When a Fe interstitial defect in 4H-SiC in P6₃mc (spin state with total moment 3 μB for defect charge +1 and 2 μB for defect charge 0, metastable form of the defect at charge +1) is calculated with r2SCAN meta-GGA, the mass-weighted structural difference ΔQ = (Σ mi ΔR_i²)^½ between charge states +1 and 0 is 0.78 amu^½ Å and the largest atom displacement on changing charge state, +1/0 is 0.06 angstrom.
We ran HSE06 hybrid DFT on near-interfacial oxygen vacancy in the Si₂N₂O/Si(001) system (2.8 Å from interface 2 in a-Si₂N₂O, coordinated by 2 Si) (remark: one site in one model; a metastable level; this method missed its lab check) and found that its mass-weighted atomic displacement on charge capture or emission, ΔQ (+2/+1) is 5.7 amu^½ Å.